Calculated properties

* Cl6 Pb2 Sr1 (P31m, #157): r2SCAN+rVV10 E_form -1.9 eV/atom
* Cd1 Ge1 Se4 Zn1 (I4̄, #82): r2SCAN+rVV10 E_form -0.6 eV/atom
* Sr3Ru(CN)4 (P-1): r2SCAN+rVV10 E_form -0.6 eV/atom
* Au2Hg (Cmcm): DFT-r2SCAN E_form 0.1 eV/atom
* GeTe (Pmc21): r2SCAN+rVV10 E_form 0.0 eV/atom [observed: GeTe (R3m): formation enthalpy = -7.8 kcal/mol (298 K)]
* Bi1 Pd3 S2 Tl1 (R3̄m, #166): DFT-r2SCAN E_form -0.4 eV/atom
* Mo2 N2 Sr1 (P3̄m1, #164): DFT-PBEsol E_form -0.6 eV/atom
* trisodium phosphate (I4̄2m, #121): r2SCAN+rVV10 E_form -2.4 eV/atom [observed: Na3PO4 (P-421c): formation enthalpy = -1917.4 kJ/mol (298 K)]